First-principles data

Q: What does HSE06 hybrid DFT give for substitutional N on the O site in rutile O2Sn (charge state q = 0, spin S = 1/2)?
A: The shortest N–Sn distance around N (×3) is 2.10 Å, the N–Sn stretching force constant for the 3 nearest Sn neighbors is 9.6 eV/Å², the d_NN(N–O) is 2.66 Å and the bond-stretching force constant k between N and its nearest O neighbor is 4.7 eV/Å².